Computed values

| compound | symmetry | case | method | frequency of the lowest Γ-point optical mode (negative values denote imaginary frequencies) [1/cm] |
|---|---|---|---|---|
| Al2PAs | #115 | - | PBE | 120.4 |
| YSc2N3 | #164 | (0001) biaxial strain, ε = -2.4% | PBE | 150.1 |